First-principles data

Within LDA, a perovskite (SrZrO3)_8 cell with Zn occupying 1 and Ta occupying 2 of the Zr positions (lowest arrangement found, stress-free, space group P-1, pseudocubic axes a ≤ b ≤ c) (remark: the same calculation in r2SCAN+rVV10 missed its lab check) is found to have an a-axis soft-mode frequency of 160 cm⁻¹, a frequency of the b-polarised soft phonon of 103 cm⁻¹, a frequency of the soft mode polarized along c of 89 cm⁻¹, a fraction of the a-axis ionic permittivity due to the soft mode of 0.10, a fraction of the b-axis ionic permittivity due to the soft mode of 0.11 and a fractional soft-mode contribution to ε_ion along c of 0.09.
Within PBE0-D3(BJ)/SMD//B3LYP-D4, H2SO4 attack on a WO2(OH)-OWO2OH cluster representing WO3 with W–O bond rupture in aqueous medium (3 further explicit waters, etchant at 1 mol/L, its parts already together, a path on which the metal first binds the new group) (remark: this method missed its lab check; the change with temperature is unreliable; the metal has fewer neighbors than in many solids, so may react far more easily than its film; the metal may hold too few waters; ωB97M-V's barriers on metals are below measured ones; forms with a further bridge, which can be much lower, were left out) is found to have a log10 of the Eyring rate constant per bond (s⁻¹) at 80 °C and 1 M preassociated etchant of 7.8 and a log10 of the Eyring rate constant per bond (s⁻¹) at 160 °C and 1 M preassociated etchant of 8.9.
Within r²SCAN+rVV10, the band of the skeletal bend at C bonded to three C and Ru (mixed with the Ru-C stretch of CH bonded to two C and Ru; the 4th highest in wavenumber of 4 such; one mode per cell) at the reacting site after the step Ru(EtCp)2 → C14H17Ru* + H* (Ru(EtCp)2 dissociates at a C-H bond of an ethyl's CH3) on Ir(111), with a quarter layer of O in fcc hollows (2×2) (1.0 nm² cell) (remark: the product may have lower forms) is found to have a share of the assigned vibration in the band of 26 %.
Within ωB97M-V/SMD//B3LYP-D4, the intermediate in the aqueous cleavage of the Ge-O bond of Ge(GeH3)3-OGeH3 (a cluster model of germanium's native oxide) by HF (3 further explicit waters, etchant at 1 mol/L, associative path; at this point: adduct) is found to have a WBI of the Ge–O bond to the leaving group of 0.17, an IAO partial charge of the central Ge of 0.45 e, an IAO charge q(O) of the leaving atom of -0.84 e and a new-bond Ge–F Wiberg index of 0.45.
A germanium dopant on an aluminum site paired with a germanium dopant on an aluminum site in alpha-aluminum oxide [R-3c, no. 167] (charge -1, spin 1/2, about C1 symmetry, nucleus: O with 3 Al at 1.82 to 1.94 Å and 1 Ge at 2.04 Å, 2.04 Å from the atom with the most spin) was studied in HSE06 (remark: this charge is never the stable one), where its smallest-magnitude principal value of the ¹⁷O hyperfine tensor equals -136 MHz, its ¹⁷O HFC principal value A_ii (second largest in magnitude) equals -136 MHz, its largest-magnitude principal value of the ¹⁷O hyperfine tensor equals -213 MHz and its core contribution to the ¹⁷O Fermi contact term equals 19.1 MHz.
A beryllium dopant on a silicon site paired with an interstitial hydrogen atom in 4H-silicon carbide [P6_3mc, no. 186] (4H polytype, charge 0, spin 1/2, on the quasi-cubic site of Si, about C1 symmetry, nucleus: Si with 4 C at 1.87 to 1.90 Å, 1.87 Å from the atom with the most spin) was studied in HSE06 (remark: the isotropic part lacks core polarization), where its smallest-magnitude principal value of the ²⁹Si hyperfine tensor equals 15.9 MHz, its ²⁹Si hyperfine parameter A_2 (principal values ordered by magnitude) equals 19.5 MHz and its largest-magnitude principal value of the ²⁹Si hyperfine tensor equals 19.7 MHz.
the reaction RhCl3* → RhCl2* + Cl* on Rh(111) precovered with 5.0 C2H5 per nm² (1.01 nm² cell) was studied in optB88-vdW//rev-vdW-DF2 (remark: the same calculation in rev-vdW-DF2 missed its lab check on clean surfaces' barriers; no saddle, and the path may rise further), where its highest energy on the proposed pathway, relative to the vapor-phase reactant equals -3.47 eV.
A calcium dopant on a gallium site paired with a scandium dopant on a gallium site in alpha-gallium nitride (charge 0, spin 1/2, about C1 symmetry, nucleus: Ca with 4 N at 2.19 to 2.25 Å, part of the defect, 2.25 Å from the atom with the most spin) was studied in HSE06, where its ⁴³Ca nuclear quadrupole coupling constant equals -3.40 MHz, its asymmetry parameter of the electric-field-gradient (EFG) tensor equals 0.49, its local spin population from Voronoi analysis equals 0.042 electrons, its local s-channel spin population (PAW-sphere projection) equals 0.004 electrons, its l = 1 component of the spin population in the atom's PAW sphere equals 0.012 electrons and its integrated d spin density inside the atomic PAW sphere equals 0.027 electrons.
Within HISS, a scandium dopant on a hafnium site paired with an interstitial copper atom in monoclinic hafnia (net spin 0 μB at charge +2 and 1 μB at charge +1) (remark: this method missed its lab check) is found to have a transition level ε(2+/+) measured from the VBM of 1.17 eV and a transition level ε(2+/+) measured down from the CBM of 5.41 eV.
A sodium dopant on a calcium site in calcium fluoride [Fm-3m, no. 225] (net spin 1 μB at charge 0 and 0 μB at charge -1) was studied in HSE06 (remark: such energies were too low in their lab check), where its E_em^vert (e⁻ capture, initial q = 0) equals 4.82 eV and its E_abs for hole photoemission to the valence band from q = 0 (vertical) equals 4.62 eV.
A silicon dopant on a zirconium site paired with a silicon dopant on a zirconium site in monoclinic zirconium dioxide [P2_1/c, no. 14] (charge 0, C1 symmetry, atom: the defect's Si with the longer distance to its nearest O, with 6 O as neighbours) was studied in r2SCAN, where its ω_E (stiffest axis, all other atoms clamped) equals 489 cm⁻¹, its single-atom vibrational frequency along the axis of intermediate stiffness with all other atoms frozen equals 463 cm⁻¹ and its Einstein wavenumber along the softest principal axis (all other atoms fixed) equals 398 cm⁻¹.
Within PBEsol ΔSCF on r²SCAN+rVV10 geometries, a surface Ta atom (bonded to 10 Ta, and to 2 C and Mo of the adsorbate; level with the adsorbate-free surface's top heavy atom; one of 2 alike) beside intact adsorbed Mo(CO)6 on Ta(110) (clean surface) (coverage 0.81 per nm²) (remark: its lab check passed, but had no case like this) is found to have a BE(Ta 4f7/2) relative to the Fermi edge with single-line experimental calibration of 22.10 eV and a binding energy offset of the tantalum 4f7/2 photoemission peak from the substrate's own peak of 0.54 eV.
Within r²SCAN+rVV10, the etch step (*Ge)GeCl3 + HF(g) → *GeH + GeCl3F(g) (HF breaking the last Ge-Ge back bond; once the site has reacted with 2 Cl2) on chlorine-passivated Ge(100)-2×1 surface with one chlorine atom on each dimer atom (1.28 nm² cell) (remark: not checked against measurements; includes the strain of a crowded layer) is found to have an E_ads of the reactant (negative if bound) of -0.42 eV.
Within rev-vdW-DF2 + harmonic transition-state theory, inward diffusion of O at the W(110) surface (the most weakly bound atom of an adsorbed layer of 5.3 O atoms/nm² (3 per cell), with the others left on the surface, from its most stable site on the surface to that up to 2.15 Å deep) (remark: not checked against measurements; the saddle leads to a state with another adatom moved) is found to have a base-10 logarithm of the rate constant in s⁻¹ at 200 °C of -30.9, a base-10 logarithm of the rate constant in s⁻¹ at 300 °C of -23.3 and a base-10 logarithm of the rate constant in s⁻¹ at 400 °C of -17.9.
Within r²SCAN+rVV10, the removal of one surface atom as SrCl2(g) on hydroxylated tetragonal SrTiO3(001) (SrO termination, reconstructed) with Sr-Sr bridging OH and lattice OH, after adsorbing 5.0 HCl per nm² (1.21 nm² cell) (remark: not checked against measurements; a rebuilt layer, which a real surface needn't reach; an upper bound) is found to have an energy cost of removal at the easiest site found, with any ligands abstracted from the surface of 4.27 eV.
Within HISS, Co on Al's site in rhombohedral LaAlO3 [R-3c] (net spin 0 μB at charge 0 and 1 μB at charge -1, in a metastable form at charge -1) (remark: a lower electronic state was found) is found to have a ΔQ (0/-1) of 1.74 amu^½ Å and a maximum ionic displacement between the 0 and -1 charge states of 0.12 Å.
As on Si's site next to Pt on Si's site in diamond cubic Si [Fd-3m] (net spin 1 μB at charge 0 and 2 μB at charge -1) was studied in HISS + one-dimensional multiphonon theory with HSE06 coupling (remark: the spin is unsure; such values missed their lab check badly, and real capture can be far faster), where its electron capture cross section by direct multiphonon emission at 300 K for the defect in charge state 0 equals 1.4e-15 cm².
Within HSE06+D3(BJ), a Se vacancy plus one H atom near the interface of amorphous Al2O3 on monolayer WSe2 (1.6 Å into the monolayer WSe2 from interface 1) (remark: one site in one model) is found to have a M_tot (spin) for charge state -1 of 0.00 μB, a shortest bond distance from the H atom, to a neighbouring W, charge state -1 of 1.784 Å and a q_IAO(H), charge state -1 of -0.18 e.
Within r2SCAN, a platinum dopant on a gallium site in zinc-blende gallium phosphide (charge -3) (remark: such values missed their lab check, which had only other elements; one k-point can split like atoms by about 0.3 eV) is found to have an initial-state contribution to the P 2p XPS binding-energy shift from the pristine crystal, averaged over 4 atoms 2.3 Å from the defect centre of -1.18 eV and an initial-state contribution to the Ga 2p XPS binding-energy shift from the pristine crystal, averaged over 11 atoms 3.8 Å from the defect centre of -1.05 eV.
Within LAK with a full core hole on r²SCAN geometries, an O atom (neighbours Zn at 1.90 Å (which has 3 O), Zn at 1.92 Å (4 O), Zn at 2.01 Å (4 O), Zn at 2.04 Å (4 O); 2.4 Å from the defect) at an O vacancy (charge +2; the missing O was bonded to 4 Zn; nearest metals Zn at 1.9 Å, Zn at 2.3 Å, Zn at 2.3 Å, Zn at 2.6 Å and Zn at 3.1 Å) in a-InZnO (In:Zn = 1:5) (1 eV broadening, energy scale calibrated to ZnO's measured peak) (remark: such values missed their lab check; a learned potential made the glass) is found to have an O K-edge onset energy (σ = 0.25 Mb) of 531.62 eV, a centroid energy of the O K-edge absorption spectrum between 528 and 548 eV of 538.88 eV, an O K-edge XANES peak energy (peak 1 of 3) of 535.0 eV, an energy of the 2nd of 3 peaks in the O K-edge XANES of 540.5 eV and an energy position of peak 3 of 3 in the O K-edge absorption spectrum of 542.9 eV.
An arsenic dopant on a silicon site paired with a carbon dopant on an oxygen site in quartz (silica) [P3_221, no. 154] (in its lowest form at each charge) was studied in DD-r²SCAN (remark: the supercell may bias an open shell's anisotropy; not checked against measurements), where its dE_f/dε for biaxial strain in the (001) plane, tension positive, q = 0 equals -168 meV/%, its minimum ∂E_form/∂ε over orientations, uniaxial tension along [100] with lateral relaxation, charge state 0 equals -110 meV/% and its dE_f/dε for uniaxial stress ∥ [100] (ε > 0 in tension, q = 0, max. over orientations) equals -6 meV/%.
Within ωB97M-V//ωB97X-D3(BJ), the gas-phase ion-pair formation e⁻ + NbPhF4 → NbPhF3⁺ + F⁻ + e⁻ (remark: not checked against measurements) is found to have a 0 K thermochemical limit for the reaction of 9.14 eV.
substitutional carbon (C_O) near the interface in an amorphous HfO2-on-InGa3Zn2O8 stack, both layers amorphous (0.1 Å into the amorphous HfO2 from interface 1) was studied in r2SCAN (remark: one site in one model; one charge is only metastable; includes a wider rearrangement of the stack; its depth differs with its charge; the same calculation in HSE06 missed its lab check), where its thermodynamic transition level ε(+6/+2) relative to the valence band maximum of amorphous InGa3Zn2O8 equals 2.41 eV, its thermodynamic transition level ε(+4/+3) relative to the valence band maximum of amorphous InGa3Zn2O8 equals 3.09 eV, its thermodynamic transition level ε(+2/+1) relative to the valence band maximum of amorphous InGa3Zn2O8 equals 2.99 eV and its thermodynamic transition level ε(+2/-2) relative to the valence band maximum of amorphous InGa3Zn2O8 equals 2.75 eV.
an Al vacancy in the near-interface region of Si3N4 on polar-face Al0.25Ga0.75N (3.9 Å into the Al0.25Ga0.75N from interface 2, the N face, (000-1), of Al0.25Ga0.75N against Si3N4, at a site bonded to 4 N) was studied in TASK (remark: one site in one model; one charge is only metastable; the defect moves or rebonds away from this site; the same calculation in HSE06 missed its lab check), where its thermodynamic charge transition level ε(+2/+1) referenced to the Al0.25Ga0.75N valence band maximum equals -0.09 eV.
Within HSE06, interstitial H near the orthorhombic HfO2(100)/amorphous Al2O3 interface (3.5 Å into the amorphous Al2O3 from interface 1, bonded to 1 O at charge +1, bonded to 2 Al at charge -1) (remark: one site in one model; a metastable level; this method missed its lab check) is found to have an E(0/-1) − E_v, orthorhombic HfO2 of 2.46 eV, a (0/-1) defect level below E_C of o-HfO2 of 3.57 eV, a thermodynamic transition level ε(0/-1) relative to the valence band maximum of amorphous Al2O3 of 2.02 eV and a separation between the amorphous Al2O3 conduction-band edge and the 0/-1 trap level, E_C − E_t of 3.42 eV.
W-for-Al substitution at the Σ3 (112)[1-10] STGB of L1₂-ordered Al3Sc (1.22 solute atoms per nm²) was studied in r2SCAN, where its shortest W-Al contact equals 2.63 Å, its shortest W-Sc contact equals 3.00 Å, its Bader-analysis charge state of the tungsten solute (negative = electrons gained) equals -2.42 e and its extra boundary-normal displacement of the grains compared with the clean boundary (positive = expansion) equals 0.03 Å.
the uncharged aqueous species [ReO3(C6H5O2)(H2O)] (distorted octahedral, singlet, ligand bound by 1 phenolic O and 1 phenolic OH, protonated at coordinated phenolic O; ligand, in any protonation state: catecholate) was studied in ωB97M-V/SMD//B3LYP-D4 with no outer waters, where its highest occupied orbital eigenvalue ε_H equals -8.576 eV, its LUMO eigenvalue (state may have diffuse character) equals -0.497 eV, its ΔE_solv (continuum model) equals -119.8 kJ/mol and its dipole moment μ equals 12.02 D.
Within LAK on r²SCAN geometries, an O atom (bonded to 4 In; to 5 In without the defect; 3.26 Å from the defect) at an O vacancy (charge 0; the missing O was bonded to 3 In and 2 Zn; nearest metals In at 1.5 Å, In at 2.3 Å, In at 2.4 Å, Zn at 2.4 Å and Zn at 2.5 Å) in amorphous indium gallium zinc oxide with an atomic ratio of In:Ga:Zn = 4:1:1 (remark: such values missed their lab check; a learned potential made the glass) is found to have an oxygen-17 quadrupolar coupling C_Q of -2.16 MHz.
a germanium vacancy (V_Ge) near the interface of SiO2 with (001)-oriented Si0.5Ge0.5 biaxially strained to match silicon (2.0 Å into the Si0.5Ge0.5 from interface 2, at a site bonded to 1 Ge + 3 Si) was studied in HSE06 (remark: one site in one model; the defect moves or rebonds away from this site), where its M_tot (spin) for charge state -2 equals 0.00 μB and its minimum silicon–silicon separation across the vacancy in the -2 charge state equals 2.39 Å.
Within PW6B95-D3(BJ)//ωB97X-D3(BJ), the gas-phase formation of Rh(CH3)2Cl and Al(CH3)2Cl from Rh(CH3)Cl2 and Al(CH3)3 via ligand exchange (remark: not checked against measurements) is found to have a 298 K reaction enthalpy of -107.6 kJ/mol.
Within RPBE on r²SCAN+rVV10 geometries, one aluminum atom on an unsupported, defect-free monolayer of 1T-PtS2 (remark: the same calculation in r2SCAN+rVV10 missed its lab check; at its deepest site the atom has taken the place of one Pt, which it pushed off) is found to have a binding energy at the most stable site, relative to the free atom (positive = bound) of 3.88 eV.
single H atom on free-standing 1L h-BN with a four-atom vacancy of one B plus its three first neighbours was studied in RPBE-D3(0) on r²SCAN+rVV10 geometries (remark: barely checked against measurements), where its binding energy at the most stable site (relative to the free atom, positive if bound) equals 1.52 eV, its adsorption energy referenced to ½ H2, at the deepest site equals 0.77 eV and its deepest-site energy referenced to an adatom on the defect-free sheet equals -1.47 eV.